* Sc2SiGeO7 (No. 8): MACE-MPA-0 (machine-learned potential) (remark: doubtful: the cell and its end members may not have kept one structure) formation energy referenced to the C2/m phases of Sc2Si2O7 and Sc2Ge2O7 3.333 meV per atom